Q: What does transition-state theory on HSE06-D3(BJ)//r²SCAN+rVV10 give for the reaction O-H* + O-SnMe(NMe2)2* → (O)2SnMe(NMe2)* + HNMe2 (later ligand exchange; following O-H* + SnMe(NMe2)3 → O-SnMe(NMe2)2* + HNMe2; the grafted Sn is bonded to one O of the surface) on amorphous SiO2 with a surface OH density of 4.1 nm⁻² (slab area 1.45 nm² per cell) (remark: r2SCAN+rVV10 missed its lab check on barriers; a higher saddle may lie on the way; one patch of a glass that a learned potential made; the products lie above the transition state)?
A: The log₁₀[k(100 °C)/s⁻¹] for the barrier-crossing step is 6.1, the log₁₀[k(200 °C)/s⁻¹] for the barrier-crossing step is 7.3, the log₁₀[k(300 °C)/s⁻¹] for the barrier-crossing step is 8.1 and the log₁₀[k(400 °C)/s⁻¹] for the barrier-crossing step is 8.7.